Calculated properties

formula; case; theory; remark; result
amorphous Si3N4 with 4.3 NH2 and 4.3 NH per nm²; reaction N-H* + SiPh(OMe)3 → N-SiPh(OMe)2* + MeOH (SiPh(OMe)3 = trimethoxy(phenyl)silane), 1.16 nm² cell; r2SCAN+rVV10; "this method missed its lab check on barriers; its edge-sharing tetrahedra may be unusually reactive; one patch of a glass that a learned potential made; the slab has a lower form"; transition-state energy (relative to the separated reactants) 0.33 eV
amorphous SiO2 with 4.1 OH per nm²; "reaction [C4H12NSi]* + Mo(cht)(CO)3 → [C4H12NSi]Mo(cht)(CO)2* + CO (Mo(cht)(CO)3 = tricarbonyl(cycloheptatriene)molybdenum) at a full inhibitor layer of bis(dimethylamino)dimethylsilane (bound by SiMe2(NMe2)2 + H* → SiC4H12N* + C2H7N; 2.1 per nm²), less one molecule per cell,, 1.45 nm² cell"; r2SCAN+rVV10; "not checked against measurements; a lower path may exist; from a constrained structure, not a true saddle; one patch of a glass that a learned potential made; the constraint may raise the top; the reference layer relaxed to a lower form; the slab has a lower form"; "transition-state energy (relative to the separated reactants) 1.15 eV; activation barrier (from the adsorbed state) 1.96 eV"